DFT results

- amorphous SiO2/largely crystalline HfO2 with an oxide layer of 75% Mg and 25% Ge: DFT-r2SCAN (remark: a learned potential made the glass) threshold voltage shift ΔV$_{th}$ -0.305 V, added thickness 1.769 Å, energy difference ΔE per cation relative to the parent oxide crystal 0.135 eV
- Zr (0001)/YF$_{3}$ (001): r2SCAN+rVV10 with HSE06 band edges n-type Schottky barrier height 3.16 eV
- Si→Al substitution at the CoSi$_{2}$(001)/Si(001) interface (0.5 ML Co model), 1.69×10¹⁴ atoms/cm²: DFT-HSE06 (remark: an idealized interface; the same calculation in r2SCAN failed its lab check) n-type SBH modulation by the interfacial dopant, relative to the undoped contact 0.03 eV
- film of Mo$_{3}$Si (110) [Pm$\bar{3}$n] on SrSn (010) [Cmcm]: r2SCAN+rVV10 work of separation W$_{sep}$ 1.97 J/m², shortest film–substrate distance 2.82 Å, junction contact potential 1.67 eV
- Os (0001)/IrSi (010): r2SCAN+rVV10 work of separation W$_{sep}$ 4.51 J/m², W$_{ad}$ (capped at 2γ_metal) 4.51 J/m², contact angle 76 deg, interface spacing 2.04 Å
- Co on BeTe(110): r2SCAN with HSE06 band edges (remark: this method failed a lab check: a barrier's change between two contacts on one III–V crystal; this method failed a lab check: a barrier's change between two nitrides or other such compounds on Si or Ge) n-type Schottky barrier height 1.61 eV, p-type Schottky barrier height 0.80 eV
- film of FeNi$_{3}$ (111) [Pm$\bar{3}$m] on MgCu$_{2}$ (111) [Fd$\bar{3}$m]: r2SCAN+rVV10 work of separation W$_{sep}$ 3.76 J/m², shortest film–substrate distance 2.47 Å, junction contact potential 0.68 eV
- WSi$_{2}$ in contact with Si (111), with O segregation: DFT-r2SCAN interface energy 0.79 J/m²
- HfSi in contact with ZnS (001): DFT-r2SCAN interface energy -0.22 J/m²
- P-6m2 TaN(10-11) on Pnma CuSbS2(001): r2SCAN+rVV10 with HSE06 band edges (remark: this method failed a lab check: a barrier's change between two metals on one substrate) n-type Schottky barrier height 0.96 eV, p-type Schottky barrier height 0.68 eV
- LuRu/a-Al$_{2}$O$_{3}$ interface: DFT-r2SCAN (remark: a learned potential made the glass; this method failed a lab check: effective work function on HfO₂) effective work function 3.555 eV
- monolayer HfSe2 on Os(10-10): r2SCAN+rVV10 with HSE06 band edges (remark: this method failed a lab check: a barrier's change between two contacts, against spectra) n-type Schottky barrier height 0.34 eV, p-type Schottky barrier height 0.796 eV
- Nb (110)/β-gallia-type Al$_{2}$O$_{3}$ (100): r2SCAN+rVV10 with HSE06 band edges n-type Schottky barrier height 2.00 eV
- film of ZnWO$_{4}$ (010) [P2/c] on SrTe (100) [Fm$\bar{3}$m]: r2SCAN+rVV10 with HSE06 band edges valence-band edge of ZnWO$_{4}$ above that of SrTe -3.15 eV, conduction-band edge of ZnWO$_{4}$ above that of SrTe -1.00 eV
- film of IrO$_{2}$ (100) [P4$_{2}$/mnm] on HfO$_{2}$ (111) [Fm$\bar{3}$m]: r2SCAN+rVV10 (remark: this method failed a lab check: work of separation) work of separation W$_{sep}$ 2.74 J/m²
- 1L-GaS/1L-WSi$_{2}$N$_{4}$: r2SCAN+rVV10 with HSE06 band edges conduction-band edge of GaS above that of WSi$_{2}$N$_{4}$ -0.559 eV
- P-4m2 AlGaAs2(112) [zincblende (110)] on P-4m2 Si3Ge(112) [diamond structure (110)]: r2SCAN+rVV10 (remark: not checked against measurements) valence-band edge of AlGaAs$_{2}$ above that of Si$_{3}$Ge -0.42 eV, conduction-band edge of AlGaAs$_{2}$ above that of Si$_{3}$Ge 0.49 eV
- YC$_{2}$ in contact with 6H-SiC (0001): DFT-r2SCAN interface energy 1.61 J/m²
- bilayer HfZrSe4: r2SCAN+rVV10 interfacial normal stiffness 58.8 GPa/nm, tangential stiffness 17.2 GPa/nm, interlayer distance between facing atomic planes 3.079 Å
- film of LaTaO$_{4}$ (100) [P2$_{1}$/c] on P (010) [Cmce]: r2SCAN+rVV10 with HSE06 band edges valence-band edge of LaTaO$_{4}$ above that of P -2.62 eV, conduction-band edge of LaTaO$_{4}$ above that of P 1.98 eV
- Co(0001) on Al-ended V2AlC(0001) (211 MAX structure): r2SCAN+rVV10 (remark: this method failed its lab check) work of separation W$_{sep}$ 3.95 J/m², W$_{ad}$ (capped at 2γ_metal) 3.95 J/m², contact angle 57 deg
- film of CuCl (110) [F$\bar{4}$3m] on ZnGeP$_{2}$ (110) [I$\bar{4}$2d]: DFT-HSE06 (remark: this method missed its lab check) valence-band edge of CuCl above that of ZnGeP$_{2}$ -0.07 eV, conduction-band edge of CuCl above that of ZnGeP$_{2}$ 0.42 eV
- Au (111)/HfGeO$_{4}$ (112): r2SCAN+rVV10 interface spacing 1.94 Å
- Fe$_{3}$Mo/a-Al$_{2}$O$_{3}$ interface: r2SCAN with HSE06 band edges (remark: a learned potential made the glass; doubtful) p-type Schottky barrier height 4.116 eV
- film of AlInAs$_{2}$ (100) [P$\bar{4}$m2] [zincblende (110)] on CdSnAs$_{2}$ (110) [I$\bar{4}$2d]: r2SCAN+rVV10 with dielectric-dependent hybrid r2SCAN band edges (remark: not checked against measurements) valence-band edge of AlInAs$_{2}$ above that of CdSnAs$_{2}$ -0.36 eV, conduction-band edge of AlInAs$_{2}$ above that of CdSnAs$_{2}$ 1.04 eV
- 1L-ZrSSe/1L-WSi$_{2}$N$_{4}$: r2SCAN+rVV10 with HSE06 band edges conduction-band edge of ZrSSe above that of WSi$_{2}$N$_{4}$ -2.005 eV
- Cr (110)/Hf-terminated SrHfO$_{3}$ (101): r2SCAN+rVV10 with HSE06 band edges n-type Schottky barrier height 2.25 eV
- 1L-In2Se3-oct/1L-PtSe$_{2}$: HSE06 with r2SCAN's spin-orbit shift calculated energy gap of PtSe$_{2}$ 1.741 eV, calculated energy gap of In$_{2}$Se$_{3}$-oct 1.504 eV
- AlAs (110) [F$\bar{4}$3m] covered by ZrSi$_{2}$ (021) [Cmcm]: r2SCAN+rVV10 with HSE06 band edges (remark: this method failed a lab check: a barrier's change between two metals on one substrate) n-type Schottky barrier height 0.65 eV, p-type Schottky barrier height 1.33 eV
- film of YSi$_{2}$ (001) [I4$_{1}$/amd] on BiInO$_{3}$ (100) [Pna2$_{1}$]: r2SCAN+rVV10 shortest film–substrate distance 1.64 Å, dipole-induced potential shift at the interface 0.01 eV
- film of ZnAl$_{2}$O$_{4}$ (110) [Fd$\bar{3}$m] on ZrGeTe$_{4}$ (010) [Cmc2$_{1}$]: r2SCAN+rVV10 work of separation W$_{sep}$ 0.53 J/m², shortest film–substrate distance 2.28 Å, dipole-induced potential shift at the interface 0.57 eV
- Cd3Lu on amorphous HfO2: r2SCAN with HSE06 band edges (remark: a learned potential made the glass; doubtful) p-type Schottky barrier height 4.396 eV